compound; space group; theory; remark; formation energy referenced to the C2 phases of Mg₂Ge₂PAs₃ and Mg₂Ge₂PBi₃ [meV atom⁻¹]
Mg₂Ge₂PBi₂As; C2; sX-LDA; doubtful: it includes the strain energy of another functional's geometry; 42.72